Calculated properties

Task: estimate the r²SCAN result for an isolated [111] nanowire with a diameter of 0.44 nm, made of osmium monosilicide (Pm$\bar{3}$m) (wire stoichiometry Os$_{3}$Si$_{3}$, 6 atoms in the 1D unit cell) (remark: magnetic here, unlike the bulk, perhaps spuriously).
Answer: maximum atomic magnetic moment 1.02 Bohr magnetons, lowest signed atom-resolved magnetic moment (positive along the largest moment) -0.06 Bohr magnetons and signed sum of atomic magnetic moments in the 6-atom cell 2.86 Bohr magnetons

Task: estimate the PBEsol on HSE06 geometries result for a gallium atom occupying a silicon lattice site next to a sulfur atom occupying an oxygen lattice site in alpha-quartz silica (charge +2, spin 1/2, about C1 symmetry, nucleus: Ga with 4 O at 1.74 to 2.01 Å, part of the defect, 3.6 Å from the atom with the most spin).
Answer: C$_{Q}$(⁶⁹Ga) 61.5 MHz and Voronoi spin population of the atom 0.001 electrons

Task: estimate the HSE result for a niobium atom occupying a zirconium lattice site next to an yttrium atom occupying a zirconium lattice site in m-zirconia (charge -1, spin 1/2, about C1 symmetry, nucleus: O with 1 Nb at 2.02 Å and 2 Zr at 2.09 to 2.14 Å, 2.02 Å from the atom with the most spin).
Answer: isotropic part of the ¹⁷O hyperfine tensor 3.67 MHz, axial component of the ¹⁷O hyperfine tensor, (A∥ − A$_{iso}$)/2 -3.57 MHz, electric quadrupole interaction constant eQV_zz/h of O-17 -1.58 MHz, EFG asymmetry parameter η 0.87, Voronoi spin population of the atom 0.029 electrons and p-orbital spin population in the atom's PAW sphere 0.002 electrons

Task: estimate the DD-PBE0 on HSE06 geometries result for an aluminum atom occupying a lanthanum lattice site next to a germanium atom occupying a lanthanum lattice site in hexagonal lanthanum oxide (charge 0, spin 1/2, about C1 symmetry, nucleus: O with 5 La at 2.43 to 2.80 Å, 3.11 Å from the atom with the most spin, mean of 2 alike) (remark: this charge is never the stable one).
Answer: isotropic part of the ¹⁷O hyperfine tensor -12.0 MHz, axial component of the ¹⁷O hyperfine tensor, (A∥ − A$_{iso}$)/2 -4.87 MHz, electric quadrupole interaction constant eQV_zz/h of O-17 1.09 MHz and Voronoi spin population of the atom 0.036 electrons

Q: What does rev-vdW-DF2 give for the reaction Al(iPr-amd)Cl* → Al(iPr-amd)* + Cl* on Al-terminated NiAl(100) (iPr-amd: N,N'-diisopropylacetamidinate) (remark: this method missed its lab check)?
A: The E$_{a}$ from the adsorbed reactant is 0.71 eV.

Task: estimate the r2SCAN ΔSCF on r2SCAN+rVV10 geometries result for an O atom (bonded to H and C; donating an H bond to O) of intact adsorbed hexafluoroacetylacetone (enol) on bare Ge(100) in the p(2×2) buckled-dimer reconstruction (θ = 0.78 nm⁻²) (remark: not checked against measurements).
Answer: core-level O 1s binding-energy shift relative to O bonded to H and C in gaseous Hhfac -3.16 eV, initial-state part of the O 1s shift (relative to O bonded to H and C in gaseous Hhfac) -1.41 eV and final-state (screening) part of the O 1s shift (relative to O bonded to H and C in gaseous Hhfac) -1.75 eV

Q: What does binary-encounter-Bethe (BEB) theory on Hartree-Fock orbitals with an ωB97M-V threshold give for gaseous TiCl3(Me-amd) (name: trichloro(N,N'-dimethylacetamidinato)titanium) (remark: not checked against measurements)?
A: The total electron impact ionisation cross-section at 70 eV is 25.1 Å², the total electron impact ionisation cross-section at 100 eV is 24.6 Å², the total electron impact ionisation cross-section at 200 eV is 19.7 Å², the total electron impact ionisation cross-section at 500 eV is 11.6 Å² and the total electron impact ionisation cross-section at 1000 eV is 7.03 Å².

Q: What does rev-vdW-DF2 give for one adsorbed Mn atom on the bare (100) surface of TaC (remark: the same calculation in r2SCAN+rVV10 missed its lab check on barriers)?
A: The surface migration energy by the hopping mechanism, easiest direction is 0.189 eV.